crystal, symmetry, system, theory, result
Sc3InO2, #59, -, "r²SCAN, with independent particles", film extinction coefficient at 193 nm 1.24; n_film(193 nm) 1.21
Pa2MgIr2, #127, -, r²SCAN, net magnetization 0.00 Bohr magnetons per atom
Sc5HfN6, #12, -, isotropic Eliashberg theory in r²SCAN, "superconducting critical temperature T_c (isotropic Migdal–Eliashberg, r2SCAN) 0.0 K"
Pd5Cd3, #139, -, "phonons alone in r²SCAN, at 300 K", "electronic mean free path ℓ at room temperature from r²SCAN, with any spin–orbit coupling correction included 37.6 nm; r2SCAN electron-phonon resistivity at room temperature, SOC-corrected where applicable 6.73 μΩ-cm"
Cu2MgSiTe4, I-42m, -, HSE06, "300 K lattice thermal conductivity (LTC) along a from the Peierls–Boltzmann equation using HSE06 5.79 W m-1 K-1; lattice thermal conductivity along the b axis at room temperature from the Boltzmann transport equation with HSE06 5.79 W m-1 K-1; BTE-predicted c-direction phonon thermal conductivity κ_ph at room temperature in HSE06 4.82 W m-1 K-1; phonon mean free path at 50% cumulative lattice thermal conductivity at room temperature (BTE, HSE06) 115.5 nm; average isotopically pure lattice thermal conductivity at room temperature (BTE, HSE06) 5.57 W m-1 K-1; four-phonon scattering fraction for heat-carrying phonons at room temperature (BTE, HSE06) 17.2 %"
Cu2CdCl4, I-42m, -, HSE06, ΔH_f -0.89 eV per atom
Ca2Rh3Si5, #15, -, r²SCAN, "r2SCAN plasma frequency 1.95 eV; 300 K resistivity of 8-nm-wide square nanowires calculated with the r²SCAN functional 138.0 μΩ-cm; Ziman resistivity ρ_e-ph at T = 77 K (r²SCAN) 14.42 μΩ-cm; τ_Drude (300 K, r2SCAN) 12.0 fs; r2SCAN phonon-limited TCR at room temperature 0.380 % per K; ratio of the largest to the smallest principal resistivity calculated with r2SCAN 1.82"
PrAsO4, I41/amd, "temperature: 300, mass of: Pr, mass: 209.0", "Boltzmann equation in r²SCAN, with Pr's mass set to 209", "Tr(κ_ph)/3 at room temperature from the phonon Boltzmann equation at the r2SCAN level, with one atomic species assigned a different mass 10.50 W m-1 K-1; maximum directional κ_L at room temperature from the r2SCAN phonon Boltzmann transport equation with one element's mass modified 12.49 W m-1 K-1; smallest principal component of the lattice thermal conductivity tensor at room temperature from the Boltzmann transport equation with r²SCAN and a modified mass for one element 9.50 W m-1 K-1; ratio of maximum to minimum directional lattice thermal conductivity at room temperature from the Boltzmann transport equation with r2SCAN and an altered atomic mass for one element 1.31; isotopically pure average lattice thermal conductivity at room temperature (r2SCAN, BTE, one element's mass changed) 10.51 W m-1 K-1; r²SCAN BTE mode-averaged phonon linewidth normalized by frequency at room temperature with mass substitution on one element 1.40 %"